optB86b-vdW on r²SCAN geometries gives Os interstitial migration in Ti₂AlN (P6₃/mmc) (remark: not checked against measurements) a migration barrier (within the (001) plane) of 0.57 eV and a solution energy at the highest saddle (against bulk Os) of 2.50 eV.

rev-vdW-DF2 predicts that the band of the umbrella of CH3 bonded to C (2 modes per cell) at the reacting site after the step AlMe2(OiPr) → AlMe(OiPr)* + Me* on bare Ru(0001) (1.0 nm² cell) (remark: not checked against measurements; the product may have lower forms) has an infrared intensity (per cell, field normal to the surface) of 7.4 km/mol.